First-principles data

Formula; Case; Functional; Remark; Thermochemical threshold at 0 K [eV]
Cl-loss channel forming CoH⁻ in DEA to gaseous CoHCl; -; ωB97M-V//ωB97X-D3(BJ); "not checked against measurements; a ground state's spin is unsure"; 3.43
gas-phase dissociative ionization e⁻ + SiMe2F(NHSiMe3) → SiMeF(NHSiMe3)⁺ + CH3 + 2 e⁻; -; r2SCAN-D4//ωB97X-D3(BJ); not checked against measurements; 9.82
gas-phase dissociative electron attachment e⁻ + Hf(NHMe)(OMe)3 → Hf(OMe)3 + NHMe⁻; -; ωB97M-V//ωB97X-D3(BJ); not checked against measurements; 3.80
the gas-phase dissociative electron attachment e⁻ + pyrazine → C4H3N2⁻ (SMILES [c]1cnccn1) + H; -; B2GP-PLYP-D3(BJ)//ωB97X-D3(BJ); not checked against measurements; 3.37
gas-phase dissociative electron attachment e⁻ + GeH(OMe) → GeH + OCH3⁻; -; B2GP-PLYP-D3(BJ)//ωB97X-D3(BJ); not checked against measurements; 2.33
gas-phase dissociative electron attachment e⁻ + c-C4H3F5 → C4H3F4 (SMILES F[C]1CC(F)C1(F)F) + F⁻; parent molecule: 1,1,2,2,3-pentafluorocyclobutane; ωB97M-V//ωB97X-D3(BJ); not checked against measurements; 1.76
gas-phase dissociative ionization e⁻ + PtHMe3 → PtMe3 + H⁺ + 2 e⁻; -; CCSD(T)//ωB97X-D3(BJ); not checked against measurements; 16.00
electron-induced dipolar dissociation of gaseous RuOCl2 into Cl⁻ and RuOCl⁺; -; PBE0-D3(BJ)//ωB97X-D3(BJ); "not checked against measurements; a ground state's spin is unsure"; 9.16
dissociative electron capture by gaseous Mo(C2H4)(CO)5 to form the Mo(CO)5⁻ anion and neutral C2H4; -; ωB97M-V//ωB97X-D3(BJ); not checked against measurements; -0.59
gas-phase dissociative electron attachment e⁻ + MoO2(OiPr) → MoO2 + OiPr⁻; -; r2SCAN-D4//ωB97X-D3(BJ); not checked against measurements; 2.82
gas-phase dissociative electron attachment e⁻ + Sc(vinyl)Cl2 → Sc(vinyl)Cl⁻ + Cl; -; ωB97M-V//ωB97X-D3(BJ); not checked against measurements; 4.34
gas-phase dissociative electron attachment e⁻ + C3F8 → n-C3F7⁻ + F; parent molecule: octafluoropropane; PBE0-D3(BJ)//ωB97X-D3(BJ); not checked against measurements; 3.40
electron-induced dipolar dissociation of gaseous SiFBr into F⁻ and SiBr⁺; -; PBE0-D3(BJ)//ωB97X-D3(BJ); not checked against measurements; 10.23
gas-phase DI channel e⁻ + CF3COF → 2e⁻ + CF3CO⁺ + F; parent molecule: trifluoroacetyl fluoride; PBE0-D3(BJ)//ωB97X-D3(BJ); -; 13.74
gas-phase dissociative ionization e⁻ + SiBr(NMe2)2 → SiBr(NMe2)⁺ + NMe2 + 2 e⁻; -; B2GP-PLYP-D3(BJ)//ωB97X-D3(BJ); not checked against measurements; 10.34
the gas-phase dissociative electron attachment e⁻ + Rh(iPr-amd)(CO) → Rh(iPr-amd)⁻ + CO; iPr-amd: N,N'-diisopropylacetamidinato; ωB97M-V//ωB97X-D3(BJ); "not checked against measurements; a ground state's spin is unsure"; 1.85
the gas-phase ion-pair formation e⁻ + BHEt → BH⁻ + C2H5⁺ + e⁻; -; PBE0-D3(BJ)//ωB97X-D3(BJ); not checked against measurements; 11.49
the gas-phase dissociative ionization e⁻ + CHCl2I → CCl2I + H⁺ + 2 e⁻; -; r2SCAN-D4//ωB97X-D3(BJ); -; 17.26
gas-phase dissociative ionization e⁻ + Si(allyl)F3 → Si(allyl)F2 + F⁺ + 2 e⁻; -; PBE0-D3(BJ)//ωB97X-D3(BJ); not checked against measurements; 23.86
the gas-phase ion-pair formation e⁻ + GaMe(NiPr2) → Ga(NiPr2)⁺ + CH3⁻ + e⁻; -; B2GP-PLYP-D3(BJ)//ωB97X-D3(BJ); not checked against measurements; 8.18
gas-phase DI channel e⁻ + IrOBr4 → 2e⁻ + IrOBr3⁺ + Br; -; PBE0-D3(BJ)//ωB97X-D3(BJ); not checked against measurements; 10.42
gas-phase dissociative ionization e⁻ + TiCl4(PMe3) → TiCl4 + PMe3⁺ + 2 e⁻; -; B2GP-PLYP-D3(BJ)//ωB97X-D3(BJ); not checked against measurements; 8.64
electron-induced dipolar dissociation of gaseous SeOBr into O⁻ and SeBr⁺; -; B2GP-PLYP-D3(BJ)//ωB97X-D3(BJ); not checked against measurements; 11.46
process SiHFI(g) + e⁻ → SiHF(g) + I⁺(g) + 2e⁻; -; r2SCAN-D4//ωB97X-D3(BJ); not checked against measurements; 12.66
gas-phase dissociative electron attachment e⁻ + CH2NHMe → CH2=NH + CH3⁻; parent molecule: methylaminomethyl radical; r2SCAN-D4//ωB97X-D3(BJ); not checked against measurements; 1.03
the gas-phase dissociative electron attachment e⁻ + InH(OEt) → In(OEt)⁻ + H; -; r2SCAN-D4//ωB97X-D3(BJ); not checked against measurements; 0.71
gas-phase dissociative electron attachment e⁻ + GeMeI3 → GeMeI2⁻ + I; -; r2SCAN-D4//ωB97X-D3(BJ); not checked against measurements; -0.43
dissociative electron attachment to gas-phase RuHCl2 yielding H⁻ and RuCl2; -; B2GP-PLYP-D3(BJ)//ωB97X-D3(BJ); not checked against measurements; 1.72
gas-phase DI channel e⁻ + CHBrI2 → 2e⁻ + CHBrI⁺ + I; -; B2GP-PLYP-D3(BJ)//ωB97X-D3(BJ); this method's mean absolute error is over its lab check's limit; 9.77
gas-phase dissociative electron attachment e⁻ + Ta(SiMe3)F4 → Ta(SiMe3)F3 + F⁻; -; ωB97M-V//ωB97X-D3(BJ); not checked against measurements; 2.75
the gas-phase dissociative ionization e⁻ + Hf(MeCp)Me(OMe) → HfMe(OMe)⁺ + MeCp + 2 e⁻; -; r2SCAN-D4//ωB97X-D3(BJ); not checked against measurements; 10.40
gas-phase ion-pair formation e⁻ + MoCl3(NEtMe) → MoCl2(NEtMe)⁺ (rearranged) + Cl⁻ + e⁻; -; B2GP-PLYP-D3(BJ)//ωB97X-D3(BJ); "not checked against measurements; spin-contaminated"; 7.61